When a nanosheet of monoclinic BiSbSeTe₂ in C2/m, monoclinic (number of layers: 2) is calculated with r2SCAN+D3(BJ), the ionization potential (IP) is 5.14 eV.
We ran LDA on the (11-20) surface of ZnSiN2 in P3m1 (9.2 Å film) and found that its ionization potential (IP) is 5.47 eV.
We ran HSE06+D3(BJ) on an orthorhombic GaIn₂P₂As(010) slab in Imm2, orthorhombic (t_film = 8.3 Å) and found that its ionization potential (IP) is 5.43 eV.
When a nanosheet of CdI2-type hafnium diselenide (number of layers: 4) is calculated with LDA, the ionization potential (IP) is 5.53 eV.
When a nanosheet of rhombohedral ordered In₀.₅Ga₀.₅Se in R3m, rhombohedral (thickness 1 layer) is calculated with PBE+D3(BJ) (remark: doubtful), the ionization potential (IP) is 6.05 eV.
When a nanosheet of silicon phosphide is calculated with LDA, the ionization potential (IP) is 5.92 eV.
When a rhombohedral ordered Ga₀.₂Al₀.₈Sb(11-20) slab in R3m, rhombohedral (t_film = 4.3 Å) is calculated with r²SCAN, the ionization potential (IP) is 5.32 eV.
We ran LDA on a monoclinic Ti₂N₂O(010) slab in Cc, monoclinic (t_film = 7.7 Å) and found that its ionization potential (IP) is 6.62 eV.
When the (100) surface of LaSbTe in P4/nmm (8.7 Å film) is calculated with PBEsol, the ionization potential (IP) is 4.36 eV.
When a substitutional Se impurity at the I site (Se_I) in a sheet of ordered SbSBr₀.₅I₀.₅ (dopant: Se, 16.7%) is calculated with PBE (remark: doubtful), the ionization potential (IP) is 5.44 eV.
When a nanosheet of monoclinic ordered Bi₂S₀.₅Se₁.₅Te in C2/m, monoclinic (number of layers: 2) is calculated with PBE+D4, the ionization potential (IP) is 5.06 eV.
We ran LDA+U on a tetragonal iron(II) oxide(101) slab in P4₂/mmc, tetragonal (t_film = 4.9 Å) (remark: not the ground state; doubtful) and found that its ionization potential (IP) is 5.09 eV.
We ran PBEsol on a ferroelectric lithium tantalate(11-20) slab in R3c, rhombohedral (t_film = 10.3 Å) and found that its ionization potential (IP) is 6.80 eV.
We ran PBE on a perovskite yttrium scandate(100) slab (t_film = 5.7 Å) and found that its ionization potential (IP) is 5.65 eV.
When a sheet of Ga2TeS in R3m (1 layer) is calculated with LDA+SOC (remark: doubtful), the ionization potential (IP) is 5.33 eV.
When a rhombohedral ordered GaP₀.₅As₀.₂₅Sb₀.₂₅(11-20) slab in R3m, rhombohedral (t_film = 8.1 Å) is calculated with PBE, the ionization potential (IP) is 4.97 eV.
We ran LDA on a nanosheet of monoclinic ordered MoS₁.₅Se₀.₅ in C2/m, monoclinic (thickness 1 layer) (remark: doubtful) and found that its ionization potential (IP) is 6.25 eV.
When an orthorhombic ordered Sn₀.₅Si₀.₅O₂(010) slab in Cmmm, orthorhombic (t_film = 16.1 Å) is calculated with PBEsol, the ionization potential (IP) is 7.18 eV.
When a rhombohedral ordered InGa₀.₅Al₀.₅O₃(11-20) slab in R-3, rhombohedral (t_film = 7.9 Å) is calculated with HSE06@PBE, the ionization potential (IP) is 7.78 eV.
When a nanosheet of platinum disulfide is calculated with HSE06, the ionization potential (IP) is 7.04 eV.
We ran PBE+D3 on a nanosheet of hexagonal ordered GaTe₀.₅Se₀.₅ in P6₃mc, hexagonal (number of layers: 2) (remark: doubtful) and found that its ionization potential (IP) is 4.82 eV.
We ran PBE on a nanosheet of ordered Cd₀.₅Zn₀.₅Cl₂ and found that its ionization potential (IP) is 7.91 eV.
When a nanosheet of hexagonal lead bromide in P6₃mc, hexagonal (number of layers: 2) is calculated with LDA, the ionization potential (IP) is 6.92 eV.
We ran PBEsol on a rhombohedral HfBaCCl(11-20) slab in R3m, rhombohedral (t_film = 7.1 Å) and found that its ionization potential (IP) is 1.83 eV.